{"formula": "MoCl4 adsorbed on Mo(321) precovered with 7.2 CH3 per nm²", "case": "1.11 nm² cell", "xc": "rev-vdW-DF2", "remark": "this method missed its lab check on clean surfaces; the layer rearranges into a higher form than its reference, and a lower one may exist; an adsorbed state may be short-lived; the search may have missed a lower arrangement of the layer", "energy of adsorption (negative = exothermic) [eV]": -3.15}
{"formula": "CH₃CH₂OH* on Ir(111) with C5H5 preadsorbed at 1.9 nm⁻²", "case": "A = 1.61 nm²", "xc": "RPBE//rev-vdW-DF2", "remark": "the same calculation in rev-vdW-DF2 missed its lab check on clean surfaces; the layer has a lower arrangement that the search missed", "energy of adsorption (negative = exothermic) [eV]": 0.32}
{"formula": "RuO4 adsorbed on bare β-Ga2O3(010)", "case": "coverage 0.73 per nm², intact", "xc": "RPBE-D3//r2SCAN+rVV10", "remark": "not checked against measurements; the gap nearly closes, so it's sensitive to the cell and method; the surface is metastable, as it has a lower form", "adsorption energy, defined as E(adsorbate/surface) − E(surface) − E(free adsorbate) [eV]": -1.17}
{"formula": "CO on Ni/Si-terminated NiSi(111) at a CO precoverage of 8.6 per nm²", "case": "A = 1.16 nm²", "xc": "RPBE//rev-vdW-DF2", "remark": "the same calculation in rev-vdW-DF2 missed its lab check on clean surfaces; the layer rearranges into a higher form than its reference, and a lower one may exist", "energy of adsorption (negative = exothermic) [eV]": 0.03, "change in adsorbate binding energy from the clean surface (positive = weakened, negative = strengthened) [eV]": 0.71}
{"formula": "Ti(OiPr)4 adsorbed on bare GaAs(110)", "case": "coverage 0.55 per nm², intact", "xc": "ωB97M-V//r2SCAN+rVV10", "remark": "the same calculation in r2SCAN+rVV10 missed its lab check", "adsorption energy, defined as E(adsorbate/surface) − E(surface) − E(free adsorbate) [eV]": -2.04}
{"formula": "Rh(CH₂CHCH₂)(CO)₂ on O/Rh(111) at an O precoverage of 7.9 atoms/nm²", "case": "A = 1.01 nm²", "xc": "rev-vdW-DF2", "remark": "this method missed its lab check on clean surfaces; the layer rearranges into a higher form than its reference, and a lower one may exist; the search may have missed a lower arrangement of the layer", "energy of adsorption (negative = exothermic) [eV]": -2.05, "change in adsorbate binding energy from the clean surface (positive = weakened, negative = strengthened) [eV]": 1.22}
{"formula": "RuCp2 adsorbed on GaN(10-10), with one F on each top Ga and one H on each top N", "case": "molecular adsorption, coverage 1.01 nm⁻²", "xc": "r2SCAN+rVV10", "remark": "not checked against measurements; the gap nearly closes, so it's sensitive to the cell and method", "adsorption energy, defined as E(adsorbate/surface) − E(surface) − E(free adsorbate) [eV]": -0.63}
{"formula": "CO on F/Ru(0001) at an F precoverage of 11.8 atoms/nm²", "case": "A = 1.02 nm²", "xc": "optB88-vdW//rev-vdW-DF2", "remark": "the same calculation in rev-vdW-DF2 missed its lab check on clean surfaces", "energy of adsorption (negative = exothermic) [eV]": -1.42, "change in adsorbate binding energy from the clean surface (positive = weakened, negative = strengthened) [eV]": 0.56}